dried amorphous SiO2, with strained, exposed Si and 1.4 free OH per nm², surface O atom (bonded to Si, and to B of the adsorbate; 0.9 Å below the adsorbate-free surface's top heavy atom) beside reacted BF3 (split into BF2 (on O) and F (on Si)), coverage 0.69 per nm² | r2SCAN+rVV10 (remark: one small patch, and a learned potential made the glass; the surface is metastable, as it has a lower form; other products may be lower) | d(O–Si): 1.64 angstrom | surface–adsorbate O–B bond length: 1.33 angstrom